Calculated properties

gas-phase reaction HfCl3(NH2) → HfCl2(NH2) + Cl / PBE0-D3(BJ) / Hf-Cl bond distance to the departing ligand in the reactant complex 2.327 Å / total Wiberg-Mayer bond order to the leaving ligand 1.00 / relaxed stretching force constant of the bond being broken 243 N/m / Bader charge of the leaving ligand in the reactant -0.64 e / D_e to unrelaxed fragments 534 kJ mol⁻¹